First-principles data

Q: What does PET-OMAD-S (machine-learned potential) give for Hf3Ti3AlIn in Pmm2, orthorhombic?
A: The energy of mixing from Hf3Ti3Al2 and Hf3Ti3In2 in the Pmm2 structure is 10.64 meV/atom.